Calculated properties

Formula, System, Theory, Remark, Result
"TiO2(101) (anatase, clean surface)", "etch step *Ti + *OH + HBr(g) → *Ti-Br + H2O(g) (HBr turning OH into H2O; once the site has reacted with 1 HBr), 1.16 nm² slab model", RPBE//r2SCAN+rVV10, not checked against measurements; a higher saddle may lie on the way; includes a rearrangement after desorption; the barrier may be largely the molecule's release from another site, "overall barrier (largest rise from any state to a later one, desorption included) 0.51 eV"
α-cristobalite SiO2(101) surface with 4.9 single silanol groups/nm², "reaction O-Al(OiPr)2* + H2O → O-Al(OH)(OiPr)* + iPrOH (co-reactant's ligand exchange; following O-H* + Al(OiPr)3 → O-Al(OiPr)2* + iPrOH; the grafted Al is bonded to one O and one OH of the surface), lateral cell size 1.63 nm²", HSE06-D3(BJ)//r2SCAN+rVV10, "r2SCAN+rVV10 missed its lab check on barriers; the path ends above the lowest product, and the step's own rise may be far lower", "overall barrier (largest rise from any state to a later one, desorption included) 2.10 eV"
N diffusion toward the bulk at the Sc-terminated ScSi(010) surface, "axes c < a < b, 1.7 N atoms/nm², from the most stable surface site to the most stable site within 2.15 Å below the surface", BEEF-vdW on rescaled rev-vdW-DF2 geometries, "not checked against measurements; run without spin, though it may be magnetic", overall barrier (without zero-point energy) 1.71 eV
(110) MgF2, "ligand transfer F* + Ga(CH3)3 → CH3* + GaF(CH3)2, which hands CH3 to a top Mg atom (originally bonded to 5 F), A = 1.58 nm² per surface cell", rev-vdW-DF2//r2SCAN+rVV10, r2SCAN+rVV10 missed its lab check on barriers; a higher saddle may lie on the way; a lower path may exist; no saddle was found; the ligand ends on another atom, "overall barrier (largest rise from any state to a later one, desorption included) 2.36 eV"
migration of the F atom deeper into Pd at its (111) surface, "F coverage 1.7 nm⁻², inward, lowest-energy surface site → lowest-energy site at 2.15–4.3 Å depth", BEEF-vdW on rescaled rev-vdW-DF2 geometries, not checked against measurements; the saddle leads to a state with a displaced host atom, overall barrier (without zero-point energy) 3.14 eV
outward diffusion of O at the Si/Ti-terminated Ti5Si3(0001) surface, "the most weakly bound atom of an adsorbed layer of 4.2 O atoms/nm² (2 per cell), with the others left on the surface, from its most stable site up to 2.15 Å deep to that on the surface", rev-vdW-DF2, not checked against measurements; the saddle leads to a state with another adatom moved, overall barrier (without zero-point energy) 2.70 eV; zero-point correction to the barrier -0.01 eV; rate prefactor (300 °C) 6.4e+12 s⁻¹
N diffusion toward the bulk at the Al-terminated NiAl(100) surface, "nitrogen at 1.5 atoms per nm², moving from its lowest energy minimum at depths up to 2.15 Å to its lowest at depths of 2.15 to 4.3 Å", r2SCAN+rVV10 on rescaled rev-vdW-DF2 geometries, "not checked against measurements; run without spin, though it may be magnetic", overall barrier (without zero-point energy) 1.04 eV
"hydroxylated monoclinic HfO2(-111), with 2.3 terminal OH and 2.3 bridging OH per nm²", "reaction O-H* + O-Hf(OtBu)3* → (O)2Hf(OtBu)2* + tBuOH (later ligand exchange; following O-H* + Hf(OtBu)4 → O-Hf(OtBu)3* + tBuOH; the grafted Hf is bonded to two O of the surface), 1.31 nm² cell", rev-vdW-DF2//r2SCAN+rVV10, r2SCAN+rVV10 missed its lab check on barriers; a higher saddle may lie on the way; a lower path may exist; may be largely strain; other bonds change too; the saddle may be that of another motion, "overall barrier (largest rise from any state to a later one, desorption included) 1.92 eV"